First-principles data

At the CHGNet 0.3.0+D3(BJ) (machine-learned potential) level, Sr$_2$AsI [R-3m, #166] (+1.5% uniaxial strain along [1-100]) shows a softest optical mode frequency at q = 0 (negative if unstable) of 70.55 1/cm.
According to DFT-r2SCAN, AgAlSiS4 [I-4] (+0.5% biaxial strain in the (001) plane) has a softest optical mode frequency at q = 0 (negative if unstable) of 64.66 1/cm, a mean electronic dielectric constant ε$_∞$ of 4.934, a direction-averaged n(0) of 2.221 and a birefringence (n$_e$ − n$_o$) of -0.021.
At the DFT-PBEsol level, TiMoGeC3 [P3m1] (+0.8% biaxial strain in the (0001) plane) shows a softest optical mode frequency at q = 0 (negative if unstable) of 61.12 1/cm.
At the DFT-HSE06 level, Ba$_3$In$_2$O$_6$ [I4/mmm, #139] shows a softest optical mode frequency at q = 0 (negative if unstable) of 57.59 1/cm.
At the PET-OMat-S (machine-learned potential) level, YCuOS [P4/nmm, #129] shows a softest optical mode frequency at q = 0 (negative if unstable) of 54.27 1/cm.
According to PET-OMat-S (machine-learned potential), Cd2Hg2ZnS5 [I-4m2] (-1.5% biaxial strain in the (001) plane, other dimensions held) has a softest optical mode frequency at q = 0 (negative if unstable) of 26.51 1/cm.
At the GFN1-xTB (tight binding) level, h-BN [P6$_3$/mmc, #194] (-0.5% uniaxial strain along [11-20]) shows a softest optical mode frequency at q = 0 (negative if unstable) of 10.78 1/cm.
At the DFT-HSE06 level, NbMoPd [P4/nmm, #129] (+1% biaxial strain in the (001) plane) shows a softest optical mode frequency at q = 0 (negative if unstable) of 105.0 1/cm.
According to DFT-PBEsol, CsK$_2$Cu$_3$As$_2$ [R-3m, #166] has a softest optical mode frequency at q = 0 (negative if unstable) of 53.16 1/cm.
According to DFT-PBEsol, ZrAl$_2$Ga [I4/mmm, #139] has a softest optical mode frequency at q = 0 (negative if unstable) of 79.25 1/cm.
At the DFT-HSE06 level, rhombohedral GeTe (+1.5% shear strain between [0001] and [1-100]) shows a softest optical mode frequency at q = 0 (negative if unstable) of 104.8 1/cm.
According to optB88-vdW, fluorite-type NiSi$_2$ (+3% uniaxial strain along [110], other dimensions held) has a softest optical mode frequency at q = 0 (negative if unstable) of 253.6 1/cm.